First-principles data

We ran r²SCAN on an O atom (bonded to 3 In and 1 Zn; 3.47 Å from the defect) at an O vacancy (charge 0; the missing O was bonded to 2 In and 2 Zn; nearest metals In at 1.7 Å, Zn at 1.8 Å, In at 2.4 Å, Ga at 3.0 Å and Zn at 3.5 Å) in InGaZnO4 in the amorphous phase (remark: not checked against measurements; a learned potential made the glass; includes a lasting rearrangement of the glass; with the core hole its sign may differ) and found that its initial-state contribution to the O 1s binding energy shift from the average over O atoms in the defect-free film is 0.00 eV and its O 1s binding energy shift in the initial-state approximation, relative to the same atom without the defect is -0.30 eV.